Compound; Symmetry; Method; Remark; m_e* [m0]
Ag2NaTa3O9; P-3m1, no. 164; optB86b-vdW; doubtful; 0.42
Ca2Mg2AsSe2Cl; Imm2, no. 44; PBEsol; -; 0.21
RbCaSbBr6; P312, no. 149; PBEsol; -; 1.04
Mg2CdZnSe4; R3m, no. 160; PBEsol+D3(BJ); -; 0.22